Calculated properties

Task: estimate the HISS result for hydrogen interstitial close to the amorphous HfO₂/amorphous SiO₂ interface (d = 3.4 Å from interface 1 into a-SiO₂, bonding: 1 O (q = +1), 1 Si (q = -1)) (remark: one site in one model; shallow levels aren't counted).
Answer: q(E_F = E_VBM), a-HfO₂ 1 e and q(E_F = E_CBM), a-HfO₂ -1 e